Simulation summary

[optB88-vdW] GeIn2Te4 in R-3m, free-standing 2D crystal, 1 layer (remark: doubtful: it includes the strain energy of another functional's geometry): ΔEf = -0.2 eV atom⁻¹
[PBEsol] TiMoN2 in P-3m1: ΔEf = -1.2 eV atom⁻¹
[PBEsol] Ag8O3F in P-3m1: ΔEf = -0.2 eV atom⁻¹
[LDA] VO2(R) (remark: doubtful: it includes the strain energy of another functional's geometry): ΔEf = -2.8 eV atom⁻¹ [experimental value: formation enthalpy = -713 kJ/mol (tetragonal)]
[PBE+D3(BJ)] BiSbTe3 in P2/m, free-standing 2D crystal, 1 layer: ΔEf = -0.1 eV atom⁻¹
[PBEsol] TaNbO5 in P1: ΔEf = -2.8 eV atom⁻¹
[PET-OMat-S+D3(BJ) (machine-learned potential)] Sb2SSeI2 in P2_1/m: ΔEf = -0.5 eV atom⁻¹
[PET-MAD-S 1.6 (machine-learned potential)] Ag2CuSn in P21/m: ΔEf = 0.1 eV atom⁻¹
[PBE+D3(BJ)] AlGaN2 in P-4m2 (remark: doubtful: it includes the strain energy of another functional's geometry): ΔEf = -1.1 eV atom⁻¹
[LDA] MoFeAl6 in C2/m (remark: doubtful: it includes the strain energy of another functional's geometry): ΔEf = -0.2 eV atom⁻¹
[r2SCAN] Ti2TaPd3SiGe2 in Pm: ΔEf = -0.7 eV atom⁻¹
[PBEsol] K4NaCuSb2 in R-3m: ΔEf = -0.3 eV atom⁻¹
[MACE-MPA-0+D3(BJ) (machine-learned potential)] Mg2ZnCl6 in C2/m: ΔEf = -1.8 eV atom⁻¹
[MS2] ZnWO4 in P2/c (remark: doubtful: it includes the strain energy of another functional's geometry): ΔEf = -2.0 eV atom⁻¹ [experimental value: formation enthalpy = -294.6 kcal/mol (sanmartinite, 298 K)]
[PBE] In2BrI in Amm2 (remark: doubtful: it includes the strain energy of another functional's geometry): ΔEf = -0.6 eV atom⁻¹
[PBE] NaLiNb2O6 in R3: ΔEf = -2.6 eV atom⁻¹